First-principles data

Calculations on Pd2SeS in P-4m2 with r2SCAN+rVV10 yield a mass per unit volume of 6.72 g/cm^3, an energy above the convex hull of competing phases of 53 meV atom⁻¹, a crystal binding energy relative to isolated atoms of 4.04 eV per atom and a N(EF) of 0.15 per eV per atom.
With r2SCAN, we obtain for AuAsO4 in C2/c a mass per unit volume of 6.06 g/cm^3, an energy above the convex hull of competing phases of -45 meV atom⁻¹ and a crystal binding energy relative to isolated atoms of 3.75 eV per atom.
Calculations on AuScS2 in R-3m with r2SCAN yield a mass per unit volume of 5.59 g/cm^3, an energy above the convex hull of competing phases of 23 meV atom⁻¹ and a crystal binding energy relative to isolated atoms of 4.71 eV per atom.
With r2SCAN, we obtain for Ba3Lu2O6 in Cmce a mass per unit volume of 7.20 g/cm^3, an energy above the convex hull of competing phases of 16 meV atom⁻¹ and a crystal binding energy relative to isolated atoms of 6.16 eV per atom.
With r2SCAN, we obtain for La5Pt2 in C2/c a mass per unit volume of 8.13 g/cm^3, an energy above the convex hull of competing phases of 16 meV atom⁻¹, a crystal binding energy relative to isolated atoms of 5.22 eV per atom and a N(EF) of 1.09 per eV per atom.
With revTPSS, we obtain for La6ZnSi2 in P-62m a mass per unit volume of 6.26 g/cm^3 and a N(EF) of 1.32 per eV per atom.
With r2SCAN, we obtain for rhombohedral YOF in R-3m a mass per unit volume of 5.23 g/cm^3, an energy above the convex hull of competing phases of -28 meV atom⁻¹ and a crystal binding energy relative to isolated atoms of 6.82 eV per atom. In experiments on it, the density is 5.23 g/cm³ (rhombohedral, powder, X-ray density, X-ray diffraction).
Calculations on Bi2O2S in I4/mmm with r2SCAN yield a mass per unit volume of 9.03 g/cm^3, an energy above the convex hull of competing phases of -25 meV atom⁻¹ and a crystal binding energy relative to isolated atoms of 3.68 eV per atom.
Calculations on LaSe2 in Immm with r2SCAN+rVV10 yield a mass per unit volume of 5.62 g/cm^3 and a crystal binding energy relative to isolated atoms of 5.18 eV per atom.
Calculations on Dy2VO5 in Pnma with r2SCAN+U yield a mass per unit volume of 7.18 g/cm^3 and an energy above the convex hull of competing phases of -5 meV atom⁻¹.
Calculations on CoIn3 in P42/mnm with revTPSS yield a mass per unit volume of 8.44 g/cm^3 and a N(EF) of 0.23 per eV per atom.
Calculations on Ho11Ni4Al9 in Cmmm with r2SCAN yield a mass per unit volume of 7.57 g/cm^3, an energy above the convex hull of competing phases of -5 meV atom⁻¹ and a N(EF) of 0.44 per eV per atom.